Simulation summary

crystal  space group  system  functional  cell length a [Å]  lattice constant c [Å]  mean dopant-site bond length (CN = 12) [Å]  change in average atomic volume [%]
Ag3Pt  P-6m2, No. 187  nickel replacing platinum (Ni(Pt)), 1 of 9 replaced  r2SCAN  2.824  9.528  2.817  -0.631